Simulation summary

compound & symmetry & case & theory & result \\
\hline
MgZrPtAg & F-43m & - & TPSS & density of states N(E) averaged over approximately E$_F$ ± 0.2 eV 0.705 states/eV per atom; average v$_F$ 4.134 10⁵ m/s \\
Na3Ca3P2Sb & P-62m & - & HSE06 & theoretical E$_{gap}$ 1.35 eV \\
B2 PdCu & Pm-3m & - & AM05 & density of states N(E) averaged over approximately E$_F$ ± 0.2 eV 1.039 states/eV per atom; average v$_F$ 2.916 10⁵ m/s; free-carrier plasma energy averaged over all directions 5.904 eV; (ρλ)_avg over directions 8.867 10⁻¹⁶ Ω m² \\
Ba$_2$AuIn$_3$ & Cm & +3% biaxial strain in the (001) plane & LDA & density of states N(E) averaged over approximately E$_F$ ± 0.2 eV 0.711 states/eV per atom \\